Calculated properties

HISS gives the (11-20) surface of HfTaCN (R-3m) (7.9 Å film) a density of states within about 0.2 eV of the Fermi energy of 0.374 states/eV per atom.